NaCl-type strontium telluride by WC -> average electron effective mass 0.33 m₀
defect chalcopyrite HgGa2Te4 (space group I-4) by r²SCAN+D3(BJ) (remark: doubtful) -> average electron effective mass 0.13 m₀
c-boron phosphide, +1.2% biaxial strain in the (001) plane by LDA -> average electron effective mass 0.32 m₀ [measured: unstrained BP (zincblende, F-43m): electron mass = 0.67 m_e (300 K)]
zinc blende beryllium selenide (space group F-43m, #216) by GGA-PBEsol -> average electron effective mass 0.34 m₀
ZnCa2N2 (space group I4/mmm, #139), +0.8% biaxial strain in the (001) plane by GLLB-SC (remark: doubtful) -> average electron effective mass 1.42 m₀
rhombohedral germanium selenide (space group R3m, #160) by GGA-PBE (remark: doubtful: the gap is so narrow that the bands may be inverted) -> average electron effective mass 0.12 m₀
GeSiC2 (space group R3m, #160), +2.4% biaxial strain in the (0001) plane, other dimensions held by GGA-PBEsol -> average electron effective mass 0.32 m₀
Zn2CaP2 (space group P-3m1, #164), -3% uniaxial strain along [0001], other dimensions held by r²SCAN -> average electron effective mass 0.33 m₀
half-Heusler TiNiGe (space group F-43m), at 6 GPa by LDA -> average electron effective mass 0.85 m₀
AlGaSb2 (space group P-4m2, #115), +1.2% biaxial strain in the (001) plane by rSCAN -> average electron effective mass 0.12 m₀
ZnMgO2 (space group P-4m2, #115), +1% biaxial strain in the (100) plane by PBE+rVV10L -> average electron effective mass 0.25 m₀
InAlN2 (space group R3m) by rSCAN -> average electron effective mass 0.16 m₀